Computed values

Cu2CdSiSe4 in I-42m, (001) surface by r2SCAN meta-GGA -> r2SCAN-calculated energy of nondissociative adsorption of CH4 -0.07 eV
KPrSiSe4 in P21 by r2SCAN meta-GGA -> B0 22 GPa
Mg4Ag2Ga5 in P2/m, (10-3) surface by r2SCAN meta-GGA (remark: perhaps lowered by a distortion) -> E_surf 0.78 J/m^2
Cu2MgSnSe4 in I-4 by an optimally tuned hybrid (PBE-based, with a spin-orbit correction) -> computed difference between the minimum direct gap and the fundamental gap with the optimally tuned hybrid functional 0.00 eV
V2WRe in Fm-3m by r2SCAN meta-GGA -> B0 284 GPa
elemental chromium in Im-3m, (110) surface, slab: large by RPBE -> N adsorption energy (RPBE) -1.57 eV
Sr23CaHf4O32 in Cmmm by r2SCAN0 -> volumetric mass density 5.34 g/cm^3, E_hull (compound itself excluded from the hull) 27 meV per atom
BiIn4Te3 in I4/mmm, (105) surface by RPBE (remark: perhaps lowered by a distortion) -> E_surf 0.16 J/m^2
Zr2ZnN in P63/mmc by r2SCAN meta-GGA -> B0 137 GPa
Mn5V4O12 in C2/c by r2SCAN+U -> B0 161 GPa
Bi3Te2Se in P-3m1 by HSE06 with spin-orbit coupling -> HSE06 band gap reduction due to spin-orbit coupling 0.00 eV
Ti3Co4Zn in R-3m by r2SCAN meta-GGA -> V/N 12.7 Å³ per atom